DFT results

* ruthenium iodide RuI3 in #162, neutral antisite iodine on the ruthenium sublattice (I_{Ru}), 24-site supercell: r2SCAN+D3(BJ) density of states within about 0.4 eV of the Fermi energy 0.755 states/eV per atom, spin polarisation in the vicinity of the Fermi level -43.88 %, total spin moment m_s of the cell 3.949 μ_B, maximum local spin moment 0.673 μ_B
* intermetallic Ti7Co6 in #166, neutral titanium vacancy (V_{Ti}) (6-fold site), 52-site supercell: GGA-PBEsol density of states within about 0.4 eV of the Fermi energy 1.132 states/eV per atom
* tungsten molybdenum vanadium telluride WMo2VTe8 in #1: r2SCAN+rVV10 density of states within about 0.4 eV of the Fermi energy 0.343 states/eV per atom, spin polarisation in the vicinity of the Fermi level -11.76 %, maximum local spin moment 1.245 μ_B
* intermetallic Co5PtAl6 in #65, neutral antisite aluminum on the cobalt sublattice (Al_{Co}) (site 3 of 3), 36-site supercell: HSE density of states within about 0.4 eV of the Fermi energy 0.238 states/eV per atom, spin polarisation in the vicinity of the Fermi level 6.21 %, total spin moment m_s of the cell 11.7 μ_B, maximum local spin moment 1.401 μ_B